- a parallel bilayer of WS2 in AbA BcB stacking, under a vertical pressure of 4 GPa, sites lettered from the bottom, anions in capitals: rev-vdW-DF2 with spin-orbit coupling (remark: not checked against measurements) valence band maximum relative to the vacuum above (at Γ) -5.352 eV, share of the valence band maximum on layer 1 from the bottom 45 %, share of the valence band maximum on layer 2 from the bottom 55 %, conduction band minimum relative to the vacuum above (at 0.53 of the way from Γ to K) -4.329 eV, share of the conduction band minimum on layer 1 from the bottom 69 %, share of the conduction band minimum on layer 2 from the bottom 31 %
- an antiparallel bilayer of MoSe2 in AbA BaB stacking, sites lettered from the bottom, anions in capitals: DFT-LDA (remark: not checked against measurements) valence band maximum relative to the vacuum above -5.325 eV, conduction band minimum relative to the vacuum above -4.231 eV
- 4 ML MoS2 film with an AbA-CaC-AbA-BcB stacking pattern, registry given bottom first, anions in caps: HSE06 on r2SCAN+rVV10 geometries (remark: not checked against measurements) valence band maximum relative to the vacuum above (at Γ) -5.839 eV, share of the valence band maximum on layer 1 from the bottom 8 %, share of the valence band maximum on layer 2 from the bottom 32 %, share of the valence band maximum on layer 3 from the bottom 45 %, share of the valence band maximum on layer 4 from the bottom 16 %, conduction band minimum relative to the vacuum above (at K) -4.319 eV
- a 5-layer stack of BN in Ab Ca Bc Ab Ba stacking, sites lettered from the bottom, anions in capitals: rev-vdW-DF2 with spin-orbit coupling (remark: not checked against measurements) valence band maximum relative to the vacuum above (at 0.95 of the way from Γ to K) -6.040 eV, share of the valence band maximum on layer 1 from the bottom 0.00 %, share of the valence band maximum on layer 2 from the bottom 0.00 %, share of the valence band maximum on layer 3 from the bottom 1 %, share of the valence band maximum on layer 4 from the bottom 37 %, share of the valence band maximum on layer 5 from the bottom 63 %